Computed values

When Hf2Si (I4/mcm) is measured, a = 6.553, c = 5.186 Å (Al2Cu type) and the density is 11.7 g/cm³ (C16, X-ray density). Calculations on Hf$_2$Si (#140) with DFT (r2SCAN) yield a lattice constant a of 6.559 angstrom, a c lattice constant of 5.169 angstrom, a ρ of 11.50 g/cm3, an average nearest-neighbor distance of 2.723 angstrom, a shortest Hf–neighbor distance in the first coordination shell of 2.793 angstrom and a maximum distance from Hf to its first-shell neighbors of 3.501 angstrom.
Measurements on TiNi3 (D024, P63/mmc) find a formation enthalpy of -140 kJ/mol. With DFT-PBEsol, we obtain for γ′-TiNi$_3$ an E$_{form}$ of -0.5 eV/atom.